Computed values

crystal  symmetry  case  method  remark  near-Fermi-level density of states (DOS, window half-width ≈ 0.2 eV) [states/eV per atom]
Ru2CoNiGe4  Cm, No. 8  (010) facet, 9.3 Å thick film  hybrid DFT (HSE06)  -  0.290
HfTaS2Se2  C2/m  -  HSE06+D3(BJ)  -  0.303
YSi2  -  (110) film, about 8 Å thick, with Lu for the outermost Y  DFT (PBEsol)  -  0.450
Sr4ZnIn3  P4/mmm, No. 123  (110) facet, 5.6 Å thick film  SOGGA  doubtful  0.809